{"compound": "tetragonal NbFeO₄", "space_group": "I4₁md, #109", "method": "r2SCAN+U", "maximum altermagnetic splitting ΔE_max [eV]": 0.61, "average altermagnetic (AM) splitting of opposite-spin bands [eV]": 0.102, "stabilization energy of the best altermagnetic state over the best non-altermagnetic state [meV per magnetic atom]": 32.0}
{"compound": "monoclinic CoAgF₅", "space_group": "C2/c, #15", "method": "r2SCAN+rVV10", "maximum altermagnetic splitting ΔE_max [eV]": 0.12, "average altermagnetic (AM) splitting of opposite-spin bands [eV]": 0.014, "stabilization energy of the best altermagnetic state over the best non-altermagnetic state [meV per magnetic atom]": 7.6}
{"compound": "monoclinic Mn₂TaK₃As₄", "space_group": "Cm, #8", "method": "r2SCAN+rVV10", "maximum altermagnetic splitting ΔE_max [eV]": 1.07, "average altermagnetic (AM) splitting of opposite-spin bands [eV]": 0.375, "stabilization energy of the best altermagnetic state over the best non-altermagnetic state [meV per magnetic atom]": 0.2}
{"compound": "β-FeNaO₂", "method": "DFT (r2SCAN)", "maximum altermagnetic splitting ΔE_max [eV]": 0.16, "average altermagnetic (AM) splitting of opposite-spin bands [eV]": 0.022, "stabilization energy of the best altermagnetic state over the best non-altermagnetic state [meV per magnetic atom]": 88.3}
{"compound": "orthorhombic MoCaO₃", "method": "r2SCAN+U", "maximum altermagnetic splitting ΔE_max [eV]": 0.07, "average altermagnetic (AM) splitting of opposite-spin bands [eV]": 0.011, "stabilization energy of the best altermagnetic state over the best non-altermagnetic state [meV per magnetic atom]": 15.4}
{"compound": "monoclinic Ru₂RbO₄F₃", "space_group": "C2, #5", "method": "r2SCAN+rVV10", "maximum altermagnetic splitting ΔE_max [eV]": 0.36, "average altermagnetic (AM) splitting of opposite-spin bands [eV]": 0.112, "stabilization energy of the best altermagnetic state over the best non-altermagnetic state [meV per magnetic atom]": -0.1}
{"compound": "tetragonal MnBaO₂", "space_group": "I-42d, #122", "method": "DFT (r2SCAN)", "maximum altermagnetic splitting ΔE_max [eV]": 0.04, "stabilization energy of the best altermagnetic state over the best non-altermagnetic state [meV per magnetic atom]": 18.4}
{"compound": "tetragonal Mn₂NiF₆", "space_group": "P4₂/mnm, #136", "method": "r2SCAN+U", "maximum altermagnetic splitting ΔE_max [eV]": 0.18, "average altermagnetic (AM) splitting of opposite-spin bands [eV]": 0.053, "stabilization energy of the best altermagnetic state over the best non-altermagnetic state [meV per magnetic atom]": 3.1}
{"compound": "Ba2Fe2O5", "space_group": "I-42m", "method": "r2SCAN+rVV10", "maximum altermagnetic splitting ΔE_max [eV]": 0.38, "average altermagnetic (AM) splitting of opposite-spin bands [eV]": 0.107, "stabilization energy of the best altermagnetic state over the best non-altermagnetic state [meV per magnetic atom]": 75.5}
{"compound": "CuNiF4", "space_group": "P21/c", "method": "DFT (r2SCAN)", "maximum altermagnetic splitting ΔE_max [eV]": 0.14, "average altermagnetic (AM) splitting of opposite-spin bands [eV]": 0.027, "stabilization energy of the best altermagnetic state over the best non-altermagnetic state [meV per magnetic atom]": 3.3}
{"compound": "La2Co2O5", "space_group": "Pmc21", "method": "DFT (r2SCAN)", "maximum altermagnetic splitting ΔE_max [eV]": 0.05, "average altermagnetic (AM) splitting of opposite-spin bands [eV]": 0.009, "stabilization energy of the best altermagnetic state over the best non-altermagnetic state [meV per magnetic atom]": 13.4}
{"compound": "orthorhombic PdFeF₅", "space_group": "C222₁, #20", "method": "r2SCAN+U", "maximum altermagnetic splitting ΔE_max [eV]": 0.22, "average altermagnetic (AM) splitting of opposite-spin bands [eV]": 0.041, "stabilization energy of the best altermagnetic state over the best non-altermagnetic state [meV per magnetic atom]": 6.8}
{"compound": "orthorhombic MnCuKF₆", "space_group": "Pccm, #49", "method": "DFT (r2SCAN)", "maximum altermagnetic splitting ΔE_max [eV]": 0.42, "average altermagnetic (AM) splitting of opposite-spin bands [eV]": 0.128, "stabilization energy of the best altermagnetic state over the best non-altermagnetic state [meV per magnetic atom]": 6.0}
{"compound": "orthorhombic CrNiO₄", "space_group": "Cmcm, #63", "method": "DFT (r2SCAN)", "maximum altermagnetic splitting ΔE_max [eV]": 0.16, "average altermagnetic (AM) splitting of opposite-spin bands [eV]": 0.026, "stabilization energy of the best altermagnetic state over the best non-altermagnetic state [meV per magnetic atom]": 0.2}
{"compound": "CoMnO(PO4)", "space_group": "C2/c", "method": "DFT (r2SCAN)", "maximum altermagnetic splitting ΔE_max [eV]": 0.24, "average altermagnetic (AM) splitting of opposite-spin bands [eV]": 0.042, "stabilization energy of the best altermagnetic state over the best non-altermagnetic state [meV per magnetic atom]": 1.6}
{"compound": "monoclinic CrICl", "space_group": "C2/c, #15", "method": "r2SCAN+U", "maximum altermagnetic splitting ΔE_max [eV]": 0.23, "average altermagnetic (AM) splitting of opposite-spin bands [eV]": 0.036, "stabilization energy of the best altermagnetic state over the best non-altermagnetic state [meV per magnetic atom]": 1.9}
{"compound": "tetragonal Fe₂GeS₄", "space_group": "I-42m, #121", "method": "DFT (r2SCAN)", "maximum altermagnetic splitting ΔE_max [eV]": 0.06, "stabilization energy of the best altermagnetic state over the best non-altermagnetic state [meV per magnetic atom]": 7.7}
{"compound": "RuOF3", "space_group": "Cc", "method": "DFT (r2SCAN)", "maximum altermagnetic splitting ΔE_max [eV]": 0.20, "average altermagnetic (AM) splitting of opposite-spin bands [eV]": 0.047, "stabilization energy of the best altermagnetic state over the best non-altermagnetic state [meV per magnetic atom]": 5.2}
{"compound": "monoclinic ScMn₂LiSe₄", "space_group": "P2₁/c, #14", "method": "r2SCAN+rVV10", "maximum altermagnetic splitting ΔE_max [eV]": 0.36, "average altermagnetic (AM) splitting of opposite-spin bands [eV]": 0.056, "stabilization energy of the best altermagnetic state over the best non-altermagnetic state [meV per magnetic atom]": 4.3}
{"compound": "tetragonal WMnCuS₄", "space_group": "P-42c, #112", "method": "DFT (r2SCAN)", "maximum altermagnetic splitting ΔE_max [eV]": 0.56, "average altermagnetic (AM) splitting of opposite-spin bands [eV]": 0.154, "stabilization energy of the best altermagnetic state over the best non-altermagnetic state [meV per magnetic atom]": 5.1}
{"compound": "CuNiBr4", "space_group": "Pc", "method": "r2SCAN+U+rVV10", "maximum altermagnetic splitting ΔE_max [eV]": 0.23, "average altermagnetic (AM) splitting of opposite-spin bands [eV]": 0.052, "stabilization energy of the best altermagnetic state over the best non-altermagnetic state [meV per magnetic atom]": 1.6}
{"compound": "VF4", "space_group": "P21/c", "method": "r2SCAN+U", "maximum altermagnetic splitting ΔE_max [eV]": 0.03, "average altermagnetic (AM) splitting of opposite-spin bands [eV]": 0.012, "stabilization energy of the best altermagnetic state over the best non-altermagnetic state [meV per magnetic atom]": 0.0}
{"compound": "orthorhombic ScMn₂RbTe₄", "space_group": "Cmme, #67", "method": "r2SCAN+rVV10", "maximum altermagnetic splitting ΔE_max [eV]": 0.43, "average altermagnetic (AM) splitting of opposite-spin bands [eV]": 0.091, "stabilization energy of the best altermagnetic state over the best non-altermagnetic state [meV per magnetic atom]": 1.4}
{"compound": "cubic MnCoO₂", "space_group": "Fd-3m, #227", "method": "r2SCAN+U", "maximum altermagnetic splitting ΔE_max [eV]": 0.22, "average altermagnetic (AM) splitting of opposite-spin bands [eV]": 0.034, "stabilization energy of the best altermagnetic state over the best non-altermagnetic state [meV per magnetic atom]": 18.0}